First-principles data

Crystal, Case, Method, Remark, Result
the reaction Zn(C2H5)F* → Zn(C2H5)* + F* on Mo(110), -, r²SCAN+rVV10//rev-vdW-DF2, "the same calculation in rev-vdW-DF2 missed its lab check; no saddle, as the path falls straight to the products; the top lies below the separated reactants or products", "top of the proposed energy profile, referenced to the adsorbed reactant -0.03 eV; barrier along the proposed path, relative to the gas-phase reactant -2.23 eV"
reaction Al(dmap)(CH3)* → Al(CH3)* + dmap* on Al/Ni-terminated NiAl(110), dmap: 1-dimethylamino-2-propoxide, rev-vdW-DF2, this method missed its lab check; no saddle was found on the path, "top of the proposed energy profile, referenced to the adsorbed reactant 0.91 eV"